Compound; Space group; System; Functional; Remark; Result
gas-phase dissociative ionization e⁻ + Mo(NtBu)Cl2 → MoCl2⁺ + NtBu + 2 e⁻; -; -; ωB97M-V//ωB97X-D3(BJ); not checked against measurements; thermochemical reaction threshold ΔE(0 K) 13.48 eV
α-cristobalite SiO2(101) with 4.9 single silanols per nm²; -; etch step (*O)3Si(CF3) + HF(g) + H2O(g) → (*O)2SiF(CF3) + *OH + H2O(g) (HF breaking the Si-O back bond, with H2O as the proton's relay), 1.63 nm² cell; HSE06-D3(BJ)//r²SCAN+rVV10 with a CCSD(T) cluster correction; "not checked against measurements; the product is barely a minimum"; energy of reaction from infinitely separated reactants to surface-bound products prior to desorption 0.37 eV
single gas-phase pair of neutral P and Ar atoms; -; lowest-energy electronic solution found, head-on encounter, energy as ECM; scalar-relativistic CCSD(T); not checked against measurements; "minimum internuclear distance at a collision energy of 1 eV 2.478 Å; minimum internuclear distance at a collision energy of 3 eV 1.956 Å; minimum internuclear distance at a collision energy of 10 eV 1.521 Å; minimum internuclear distance at a collision energy of 30 eV 1.241 Å; minimum internuclear distance at a collision energy of 100 eV 0.955 Å; minimum internuclear distance at a collision energy of 300 eV 0.669 Å"
the reaction Mo(C2H5)Cl4* → MoCl4* + C2H5* on Mo(110); -; -; harmonic transition-state theory on rev-vdW-DF2; "this method missed its lab check on barriers; only an estimate, as no saddle converged; a reactant or product has no intact minimum"; log10 of the reverse rate constant in s⁻¹ at 300 °C, per site at unit coverages -4.1
zinc-blende AlP; F-43m; Ta on Al's site; DFT (r2SCAN); the spin is unsure; "unpaired electron number in the q = +2 state 0.0; unpaired electron number in the q = +1 state 1; unpaired electron number in the q = 0 state 2; on-site magnetic moment of Ta in the +1 charge state, integrated over the PAW sphere 0.62 μ_B; on-site magnetic moment of Ta in the 0 charge state, integrated over the PAW sphere 1.14 μ_B"
titanium disilicide; Cmcm, orthorhombic; F at a vacancy trap on the Ti sublattice, F next to 1 Si, host Si displaced off the lattice sites, including the vacancy's formation, F taken from F2 gas, removed Ti referred to the pure element; r²SCAN+rVV10 on rescaled r²SCAN geometries; not checked against measurements; "solution energy without ZPE correction 1.48 eV; dissolution energy with r2SCAN zero-point correction 1.51 eV"
am-InGaZnO4; -; "O atom (bonded to 2 In and 1 Ga; 3.93 Å from the defect) at interstitial H (charge -1; as a hydroxyl; nearest metals Ga at 2.4 Å, In at 2.6 Å, Ga at 2.7 Å, Zn at 2.8 Å and In at 3.3 Å)"; DFT (r2SCAN); "not checked against measurements; a learned potential made the glass; it may ionize in a larger cell; metals trap two of the electrons, and in HSE06 such forms are almost never as stable as charge +1; without the cell's charged background, about 0.2 eV higher per unit of positive charge; with the core hole its sign may differ"; "initial-state O 1s core-level binding energy shift relative to the O average in the defect-free film -0.09 eV; O 1s binding energy shift without final-state effects, relative to the same atom in the absence of the defect -0.51 eV"
Cu at the Σ3 (111)[1-10] symmetric tilt grain boundary (coherent twin) in fcc Ir; -; 1.3 solute atoms per nm²; DFT (r2SCAN); this method missed its lab check; segregation energy at the most stable site, relative to the most stable site in bulk Ir (negative = bound) -0.22 eV
gas-phase dissociation ZnMeEt → ZnEt + CH3; -; -; B2GP-PLYP-D3(BJ)//ωB97X-D3(BJ); not checked against measurements; bond strength (BDE, 0 K) 3.01 eV
ordered Hf0.5Zr0.5O2; Cmmm, orthorhombic; Mg(Hf); DD-RSH-CAM; -; "transition level ε(2+/1+) measured from the VBM 1.25 eV; transition level ε(2+/1+) measured down from the CBM 5.20 eV; transition level ε(1+/1−) measured from the VBM 1.56 eV; transition level ε(1+/1−) measured down from the CBM 4.89 eV; transition level ε(1−/2−) measured from the VBM 1.72 eV; transition level ε(1−/2−) measured down from the CBM 4.73 eV"
clean silicon (100) surface with p(2×2) dimer buckling; -; "band of the rock of CH3 bonded to Si (mixed with the antisymmetric Si-C stretch of CH3 bonded to Si; the 3rd highest in wavenumber of 3 such; 2 modes per cell) at the reacting site after the step SiMe3(NMe2) → SiMe3* + NMe2*, cell covering 1.2 square nanometres"; r²SCAN+rVV10; the product may have lower forms; "lowest harmonic frequency in the band 676 1/cm; harmonic wavenumber of the highest mode in the band 698 1/cm"
pristine (001) facet of m-HfO2; -; C atom (bonded to 3 H and C) of intact adsorbed EtOH, coverage 0.95 × 10¹⁴ cm⁻²; PBEsol ΔSCF on r²SCAN+rVV10 geometries; "not checked against measurements; the surface is metastable, as it has a lower form; at best metastable, as a reacted form is lower"; core-level C 1s binding-energy shift (relative to C bonded to 3 H and C in gaseous EtOH) 0.17 eV